DFT (PBEsol) predicts that the (100) surface of PtPdZn4 (space group C2/m) (12.2 Å film) has a surface energy of 1.11 J/m².